At the r2SCAN level, zinc gallium selenide (Pmm2) shows a CBM effective mass of 0.16 m0. At the r2SCAN+rVV10 level, Mg2AsI (R-3m) shows a CBM effective mass of 0.28 m0. According to r2SCAN, AgAuBr2 (Pccm) has a CBM effective mass of 0.43 m0. According to r2SCAN+D4, germanium dibromide (P-3m1) has a CBM effective mass of 0.41 m0. According to r2SCAN+D4, NbNS (Pmmn) has a CBM effective mass of 0.46 m0. At the r2SCAN+rVV10 level, Sr2OI2 (Ibam) shows a CBM effective mass of 0.50 m0. At the r2SCAN+rVV10 level, Bi2OS2 (P4/nmm) shows a CBM effective mass of 0.25 m0. At the r2SCAN level, RhSbTe (P213) shows a CBM effective mass of 1.31 m0. According to r2SCAN, GeNCl (Pca21) has a CBM effective mass of 0.45 m0. According to r2SCAN+rVV10, BaPtBr6 (F-43m) has a CBM effective mass of 0.42 m0. According to r2SCAN+rVV10, GaOBr (Pca21) has a CBM effective mass of 0.38 m0. According to r2SCAN+rVV10, YSeCl (Pmmn) has a CBM effective mass of 1.22 m0. According to r2SCAN, aluminum tribromide (R-3) has a CBM effective mass of 1.13 m0. According to r2SCAN+rVV10, thallium antimony sulfide (Cm) has a CBM effective mass of 0.19 m0. According to PBE, KLiSn4Te5 (I-4) has a CBM effective mass of 0.34 m0. At the r2SCAN level, paraelectric lead bismuth niobate shows a CBM effective mass of 0.48 m0.